{"formula": "thermal ALD of Ru on Ru(0001) from Ru(tmm)(CO)3, then N2H4", "case": "doses: 10 Pa for 2 s then 100 Pa for 10 s, with 5 s purges, tmm: trimethylenemethane", "xc": "a mean-field microkinetic model on optB88-vdW//rev-vdW-DF2 (worse than guessing on published processes)", "remark": "this model missed its lab check; the model has no sink for the precursor's carbon, so any that stays limits growth; no growth of Ru, with solid C favoured; that may be false, as this functional puts deposition too far uphill; not yet steady", "net number of Ru atoms deposited per unit area per cycle at 200 °C [atoms/nm²]": 0.0054}